First-principles data

Calculations on the reaction Pt(CH3)2(Cp)* → Pt(CH3)2* + (Cp)* on Si-terminated PtSi(011) (axes b < a < c) with rev-vdW-DF2 (remark: the barrier may be too low, as DFT didn't follow the whole path) yield a magnitude of the transition state's imaginary frequency (rigid slab) of 54 cm-1, a net Bader charge on the adsorbate in the transition state of -1.49 e and a zero-point correction to the forward barrier of -0.04 eV. Calculations on the reaction HCl* → Cl* + H* on Si-terminated MnP-type RhSi(011) (axes b < a < c) precovered with 8.8 Cl per nm² (A = 1.58 nm²) with RPBE//rev-vdW-DF2 (remark: not checked against measurements) yield a reaction energy (each species adsorbed separately) of -0.42 eV. Calculations on the recoil ejection of W from the surface of initially adsorbate-free W(110) slab with H added at an areal density of 4.7 nm⁻² (one trajectory following a 11.54 eV push of W directly away from the surface along its normal, 10 W-W and 2 W-H bonds holding it, 1.11 Å beneath the uppermost atom, 0.85 nm² cell at 0 K) with r2SCAN molecular dynamics yield a kinetic energy of the W along the normal (at 161.42 fs) of 1.24 eV, a kinetic energy of the W along the normal (at 210.32 fs) of 0.78 eV and a kinetic energy of the W along the normal (at 271.33 fs) of 0.56 eV. With PBEsol with a finer k-mesh on r2SCAN+rVV10 geometries, we obtain for a shorted capacitor of polar (Pca21) Hf0.5Zr0.5O2 (001) between Nb-ended NbN(111) electrodes (8 cation planes thick, ordered alloy, rock-salt NbN strained to fit the film, abrupt single-domain model, polarization counted from cubic fluorite) (remark: the same calculation in r2SCAN+rVV10 missed its lab check; an electrode reconstructed; a band edge may be pinned at the Fermi level; electrons in the film probably pin an interface's barrier; includes any change in the interface's bonding) a change in the electron barrier on polarization switching (pointing away from the electrode minus toward it) of 0.42 eV. Calculations on B on Ga's site next to Zn on Ga's site in wurtzite GaN in P63mc (in its lowest form at each charge) with DFT (r2SCAN) (remark: not checked against measurements) yield a lowest principal value of the elastic dipole (positive if it expands the crystal) (charge -1, Fermi level at the valence band top) of -16.3 eV, a middle principal value of the elastic dipole (positive if it expands the crystal) (charge -1, Fermi level at the valence band top) of -14.2 eV and a highest principal value of the elastic dipole (positive if it expands the crystal) (charge -1, Fermi level at the valence band top) of -12.4 eV. Calculations on ZB AlN:Be (Be on 18.8% of cation sites, compensating V_N on 6.25% of N sites) (zero external stress, random alloy modelled by one Al39Be9N45 SQS) with DFT (PBEsol) (remark: not checked against measurements) yield an energy relative to the wurtzite phase of 96.3 meV per formula unit. With hybrid DFT (HSE06), we obtain for polar orthorhombic (Pca21) HfO2 with Sc on 12.5% of the cation sites and Mo on 6.25% of the cation sites (stress-free, one quasi-random Hf26Sc4Mo2O64 cell) (remark: not checked against measurements) a lattice constant a of 5.263 Å, a lattice constant b of 5.022 Å and a lattice constant c of 5.053 Å. Calculations on Ti substituting for Hf at the (011) twin boundary in monoclinic HfO2 (charge 0e, solute coverage 1/1.13 nm⁻²) with DFT (r2SCAN) (remark: not checked against measurements; the cut leaves faces that lie above the crystal's plain ones) yield a Rice-Wang change in the work of separation per solute atom (negative if embrittling) (solute at its most stable site on either fracture surface) of -0.44 eV, a change in the work of separation per area (solute at its most stable site on either fracture surface) of -0.06 J/m² and a free-surface segregation energy from a substitutional site in bulk HfO2 (negative if bound) (solute at its most stable site on either fracture surface) of -0.86 eV.